DFT results

Pb2SiGe2 (space group Cm); HSE06; average volume per atom 28.7 Å3/atom
CoPt (space group R-3m); r2SCAN; computed E_gap 0.00 eV [lab value: CoPt (phase not stated): band gap = 0 eV (metallic, no gap)]